First-principles data

DFT-PBE gives Zr2RuH [I4/mcm, tetragonal] a formation energy from the elements of -0.40 eV atom⁻¹.